Computed values

We ran LAK on r²SCAN geometries on an In atom (neighbours O at 2.03, 2.17, 2.25 and 2.33 Å; nearest metal In at 2.99 Å; 2.25 Å from the defect) with the most spin in its sphere at an O vacancy holding one H (charge 0; as H on metal; the missing O was bonded to 2 In and 2 Zn; nearest metals In at 1.8 Å, In at 2.2 Å, Zn at 2.3 Å, Zn at 2.5 Å and Ga at 4.0 Å) in low-density amorphous structure of InGaZnO4 at 5.24 grams per cubic centimetre (remark: a learned potential made the glass; this form is never the stable one in HSE06) and found that its net s spin on the atom (in its PAW sphere) is 0.134 electrons, its net p spin on the atom (in its PAW sphere) is 0.070 electrons and its net d spin on the atom (in its PAW sphere) is 0.001 electrons.
When an O atom (neighbours Ga at 1.89 Å (which has 4 O), Zn at 2.07 Å (5 O), In at 2.21 Å (6 O), In at 2.34 Å (4 O); 3.55 Å from the defect) at an O vacancy holding one H (charge 0; as H on metal; the missing O was bonded to 1 In and 3 Zn; nearest metals Zn at 1.7 Å, In at 1.9 Å, Zn at 2.1 Å, Zn at 2.6 Å and Zn at 3.5 Å) in a-In–Ga–Zn–O with cation ratio In:Ga:Zn = 1:1:2 is calculated with LAK on r²SCAN geometries (remark: a learned potential made the glass; it may ionize in a larger cell; this form is never the stable one in HSE06), the net s spin on the atom (in its PAW sphere) is 0.009 electrons and the net p spin on the atom (in its PAW sphere) is 0.056 electrons.
When a Ga atom (neighbours O at 1.82, 1.85, 1.92, 1.98 and 2.20 Å; nearest metal Ga at 2.73 Å; 3.27 Å from the defect) at an O vacancy holding one H (charge 0; as H on metal; the missing O was bonded to 2 Ga and 2 Zn; nearest metals Zn at 1.8 Å, Ga at 1.9 Å, Zn at 2.2 Å, Ga at 2.3 Å and Ga at 3.2 Å) in gallium zinc oxide (amorphous, 5 Ga per 1 Zn) is calculated with r2SCAN (remark: a learned potential made the glass; this form is never the stable one in HSE06), the net s spin on the atom (in its PAW sphere) is -0.002 electrons, the net p spin on the atom (in its PAW sphere) is -0.003 electrons and the net d spin on the atom (in its PAW sphere) is 0.000 electrons.
When a Ga atom (neighbours O at 1.83, 1.84, 1.86 and 1.86 Å; nearest metal Ga at 2.93 Å; 4.06 Å from the defect) at an O vacancy (charge +1; the missing O was bonded to 3 Ga; nearest metals Ga at 1.9 Å, Ga at 2.4 Å, Ga at 3.0 Å, Ga at 3.2 Å and Ga at 3.7 Å) in Ga2O3 with an amorphous structure is calculated with r2SCAN (remark: a learned potential made the glass; this form is never the stable one in HSE06), the net s spin on the atom (in its PAW sphere) is 0.002 electrons, the net p spin on the atom (in its PAW sphere) is 0.002 electrons and the net d spin on the atom (in its PAW sphere) is 0.001 electrons.